Calculated properties

| Crystal | Symmetry | Theory | PDOS(EF) of titanium 3d orbitals per eV per atom of Ti | PDOS(EF) of niobium 4d orbitals per eV per atom of Nb | PDOS(EF) of nickel 3d orbitals per eV per atom of Ni |
|---|---|---|---|---|---|
| NbNi₅Ti₆ | Cmmm | r²SCAN | 1.03 | 0.34 | 0.55 |